Simulation summary

With r2SCAN meta-GGA, we obtain for CoCuSi$_{4}$ (R$\bar{3}$m) a volume of 13.3 Å³/atom.
With HSE06 hybrid DFT, we obtain for LiMoO$_{2}$ (P$\bar{1}$) a volume of 9.1 Å³/atom.
With HSE06 hybrid DFT, we obtain for Sn$_{2}$As$_{3}$P (Pbam) a volume of 27.2 Å³/atom.
Calculations on Rb2CdSiTe2Se2 (Fmm2) with r2SCANh yield a volume of 32.9 Å³/atom.